{"compound": "Sr3In4O9", "space_group": "R32", "method": "DFT (PBEsol)", "c44 [GPa]": 22.64, "frequency of the highest optical mode at Γ in the computed cell [1/cm]": 630.1, "Poisson's ratio ν_H in the Hill approximation": 0.353, "longitudinal wave speed c_L in a polycrystal [km s⁻¹]": 5.356, "shear sound speed (polycrystalline) [km s⁻¹]": 2.551, "Debye temperature (elastic) [K]": 349.7}
{"compound": "TiTaMo2", "space_group": "Fm-3m, #225", "method": "DFT (PBEsol)", "c44 [GPa]": 37.92, "Poisson's ratio ν_H in the Hill approximation": 0.395, "longitudinal wave speed c_L in a polycrystal [km s⁻¹]": 5.035, "shear sound speed (polycrystalline) [km s⁻¹]": 2.100, "Debye temperature (elastic) [K]": 281.9}
{"compound": "W5Cr", "space_group": "P4/mmm", "method": "PET-OMat-S (machine-learned potential)", "c44 [GPa]": 118.2, "Poisson's ratio ν_H in the Hill approximation": 0.302, "longitudinal wave speed c_L in a polycrystal [km s⁻¹]": 5.105, "shear sound speed (polycrystalline) [km s⁻¹]": 2.716, "Debye temperature (elastic) [K]": 362.7}
{"compound": "zircon-type LaVO4", "method": "DFT (PBEsol)", "c44 [GPa]": 34.35, "frequency of the highest optical mode at Γ in the computed cell [1/cm]": 869.2, "Poisson's ratio ν_H in the Hill approximation": 0.364, "longitudinal wave speed c_L in a polycrystal [km s⁻¹]": 5.878, "shear sound speed (polycrystalline) [km s⁻¹]": 2.720, "Debye temperature (elastic) [K]": 370.5}
{"compound": "ordered Cd0.5Zn0.5O", "space_group": "P-4m2, #115", "method": "DFT (PBEsol)", "c44 [GPa]": 35.90, "Poisson's ratio ν_H in the Hill approximation": 0.406, "longitudinal wave speed c_L in a polycrystal [km s⁻¹]": 4.993, "shear sound speed (polycrystalline) [km s⁻¹]": 1.987, "Debye temperature (elastic) [K]": 278.8}
{"compound": "AgRhPdZn", "space_group": "F-43m, #216", "method": "DFT (PBEsol)", "c44 [GPa]": 88.20, "Poisson's ratio ν_H in the Hill approximation": 0.411}
{"compound": "B2 RhAl", "space_group": "Pm-3m", "method": "DFT (PBEsol)", "c44 [GPa]": 120.1, "Poisson's ratio ν_H in the Hill approximation": 0.297, "longitudinal wave speed c_L in a polycrystal [km s⁻¹]": 6.496, "shear sound speed (polycrystalline) [km s⁻¹]": 3.493, "Debye temperature (elastic) [K]": 492.1}
{"compound": "Li4HF3", "space_group": "Pm-3m, #221", "method": "DFT (LDA)", "c44 [GPa]": 66.28, "Poisson's ratio ν_H in the Hill approximation": 0.184, "longitudinal wave speed c_L in a polycrystal [km s⁻¹]": 8.275, "shear sound speed (polycrystalline) [km s⁻¹]": 5.151, "Debye temperature (elastic) [K]": 858.0}